DFT results

MgScCu$_{4}$ (F$\bar{4}$3m) / DFT-PBEsol / density of states within about 0.4 eV of the Fermi level 0.509 states/eV per atom
9R-BaRuO3 (R-3m), +0.8% uniaxial strain along [0001] / DFT-HSE06 / density of states within about 0.4 eV of the Fermi level 0.359 states/eV per atom / energy relative to the unstrained cell 0.657 meV/atom / uniaxial stress, positive in tension 1.900 GPa
SrCu$_{2}$O$_{3}$ (Cmmm), at 5 GPa / mBEEF / density of states within about 0.4 eV of the Fermi level 0.291 states/eV per atom
VNi$_{2}$ (Cmcm), on the lattice of NbNi2 / TASK / density of states within about 0.4 eV of the Fermi level 0.771 states/eV per atom
La$_{5}$YAu$_{4}$Zn$_{2}$ (I4mm) / r²SCAN+SOC / density of states within about 0.4 eV of the Fermi level 0.787 states/eV per atom / energy of mixing from Y3Au2Zn and La3Au2Zn in the P4/mmm structure 6.365 meV/atom
ordered Zn$_{0.5}$Cd$_{0.5}$As$_{2}$ (P2/m) / optPBE-vdW / density of states within about 0.4 eV of the Fermi level 0.368 states/eV per atom / highest zone-centre vibration of the computed cell 190.4 cm⁻¹ / energy of mixing from CdAs2 and ZnAs2 in the P-3m1 structure 10.82 meV/atom
La$_{2}$GdPb$_{9}$ (P$\bar{3}$m1) / DFT-r2SCAN / density of states within about 0.4 eV of the Fermi level 0.634 states/eV per atom / spin polarisation near the Fermi level -3.01 % / highest zone-centre vibration of the computed cell 115.7 cm⁻¹ / largest spin moment on one atom 7.194 μB / energy of mixing from GdPb3 and LaPb3 in the Pm-3m structure -1.295 meV/atom
rock-salt gallium phosphide (Fm$\bar{3}$m) / vdW-DF-cx / density of states within about 0.4 eV of the Fermi level 0.476 states/eV per atom
MnP-type IrSi (Pnma) / DFT-HSE06 / density of states within about 0.4 eV of the Fermi level 0.278 states/eV per atom
Zr$_{2}$VWCo$_{2}$Si$_{4}$ (C222) / DFT-r2SCAN / density of states within about 0.4 eV of the Fermi level 0.614 states/eV per atom / spin polarisation near the Fermi level 5.27 % / highest zone-centre vibration of the computed cell 503.0 cm⁻¹ / largest spin moment on one atom 1.415 μB / energy of mixing from ZrWCoSi2 and ZrVCoSi2 in the I-4m2 structure 5.118 meV/atom
tantalum diarsenide (P$\bar{1}$) / DFT-PBEsol / density of states within about 0.4 eV of the Fermi level 0.125 states/eV per atom / highest zone-centre vibration of the computed cell 277.3 cm⁻¹
Ba$_{2}$Mn$_{2}$Ni$_{2}$Sb$_{3}$As (C2) / DFT-PBEsol / density of states within about 0.4 eV of the Fermi level 0.663 states/eV per atom / spin polarisation near the Fermi level -1.49 % / shear modulus (Hill average) 23.05 GPa / Young's modulus (Hill average) 60.36 GPa / highest zone-centre vibration of the computed cell 267.2 cm⁻¹ / largest spin moment on one atom 3.129 μB
CuPb2As3 (Cc) / DFT-PBEsol / density of states within about 0.4 eV of the Fermi level 0.265 states/eV per atom / highest zone-centre vibration of the computed cell 247.1 cm⁻¹
Ni$_{3}$Au$_{3}$Ag$_{2}$ (Fmm2) / DFT-r2SCAN (remark: doubtful) / density of states within about 0.4 eV of the Fermi level 0.768 states/eV per atom / spin polarisation near the Fermi level -56.63 % / shear modulus (Hill average) 33.27 GPa / Young's modulus (Hill average) 92.87 GPa / highest zone-centre vibration of the computed cell 213.1 cm⁻¹ / largest spin moment on one atom 0.619 μB
NiAuSn4 (P4/mmm) / DFT (LDA) / density of states within about 0.4 eV of the Fermi level 0.486 states/eV per atom
ZnTe (P63/mmc) / DFT-r2SCAN / density of states within about 0.4 eV of the Fermi level 0.317 states/eV per atom
TiPd$_{3}$ (I4/mmm) / DFT-HSE06 / density of states within about 0.4 eV of the Fermi level 0.353 states/eV per atom
ScHf5 (P-62m) / r²SCAN+SOC / density of states within about 0.4 eV of the Fermi level 0.765 states/eV per atom
Zr$_{4}$S$_{3}$Se$_{2}$Te$_{3}$ (P3m1) / rVV10 / density of states within about 0.4 eV of the Fermi level 0.515 states/eV per atom
MoAu$_{5}$ (C2/m) / DFT-PBEsol / density of states within about 0.4 eV of the Fermi level 0.642 states/eV per atom / spin polarisation near the Fermi level 11.63 % / highest zone-centre vibration of the computed cell 191.7 cm⁻¹ / largest spin moment on one atom 0.622 μB
Sc2ZrCo3 (P4/mmm) / HSEsol / density of states within about 0.4 eV of the Fermi level 0.350 states/eV per atom / spin polarisation near the Fermi level 24.20 % / largest spin moment on one atom 1.470 μB
Ag$_{2}$FeVS$_{4}$ (Amm2) / DFT-PBEsol (remark: not the ground state) / density of states within about 0.4 eV of the Fermi level 0.678 states/eV per atom / spin polarisation near the Fermi level 23.76 % / highest zone-centre vibration of the computed cell 409.2 cm⁻¹ / largest spin moment on one atom 2.826 μB
Sc2NS (R-3m) / DFT-r2SCAN / density of states within about 0.4 eV of the Fermi level 0.323 states/eV per atom / highest zone-centre vibration of the computed cell 449.4 cm⁻¹
Ti3Fe6InGa2 (Immm) / DFT-r2SCAN (remark: doubtful) / density of states within about 0.4 eV of the Fermi level 0.798 states/eV per atom / spin polarisation near the Fermi level -36.86 % / highest zone-centre vibration of the computed cell 308.9 cm⁻¹ / largest spin moment on one atom 2.608 μB / energy of mixing from TiFe2In and TiFe2Ga in the Fm-3m structure -13.91 meV/atom
In4SiGeS2Te4 (Amm2) / DFT (LDA) / density of states within about 0.4 eV of the Fermi level 0.397 states/eV per atom
FeRuRh$_{10}$ (C2/m) / DFT-r2SCAN (remark: not the ground state) / density of states within about 0.4 eV of the Fermi level 1.138 states/eV per atom / spin polarisation near the Fermi level 10.24 % / highest zone-centre vibration of the computed cell 250.1 cm⁻¹ / largest spin moment on one atom 3.431 μB / energy of mixing from RuRh5 and FeRh5 in the Cmmm structure -4.280 meV/atom
NbReMo$_{2}$Se$_{8}$ (Pmm2) / rev-vdW-DF2 / density of states within about 0.4 eV of the Fermi level 0.444 states/eV per atom
TiFePt$_{2}$ (Fmmm) / DFT (LDA) / density of states within about 0.4 eV of the Fermi level 0.768 states/eV per atom / spin polarisation near the Fermi level -44.28 % / largest spin moment on one atom 2.452 μB
NbVAu$_{2}$ (P4/mmm) / DFT-PBEsol / density of states within about 0.4 eV of the Fermi level 1.015 states/eV per atom / highest zone-centre vibration of the computed cell 216.2 cm⁻¹ / energy of mixing from NbAu and VAu in the P4/mmm structure 10.96 meV/atom
V$_{2}$Ag$_{5}$Au$_{3}$ (Amm2) / DFT-PBEsol (remark: doubtful: the cells may be in different spin or electronic states, so their differences needn't come from the stated change) / density of states within about 0.4 eV of the Fermi level 0.681 states/eV per atom / highest zone-centre vibration of the computed cell 233.5 cm⁻¹
LaLuScCd$_{3}$ (I4/mmm), on the lattice of LaLuScAg3 / HISS / density of states within about 0.4 eV of the Fermi level 0.635 states/eV per atom
WV$_{2}$C$_{2}$Si (P6$_{3}$/mmc) / DFT (LDA) / density of states within about 0.4 eV of the Fermi level 0.731 states/eV per atom